Computed values

PET-MAD-S 1.6 (machine-learned potential) gives TaNbMoP3 (#38) a bulk elastic modulus of 175 GPa.

DFT-PBEsol predicts that a neutral Zr-on-Hf antisite (site 2 of 4) in a sheet of Hf4ZrSe8Te2 (30-atom cell) has a thickness d from the bottommost to the topmost atom of 3.740 Å, an average outward displacement of the defect's nearest neighbors of 0.018 Å and a greatest distance moved by any host atom of 0.022 Å.

DFT-PBEsol predicts that the (110) surface of PtNiCu3 (Imm2) (6.3 Å film) has an E_surf of 1.8 J m-2.

HISS predicts that a (100)-oriented slab of WRh2Co (approximately 8 Å in thickness, {0001}-oriented in the parent hexagonal frame, molybdenum in place of the outermost cobalt) has a density of states within about 0.2 eV of the Fermi energy of 0.492 states/eV per atom, a spin polarisation in the vicinity of the Fermi level of 3.77 % and a highest spin magnetic moment among all atomic sites of 1.959 μ_B.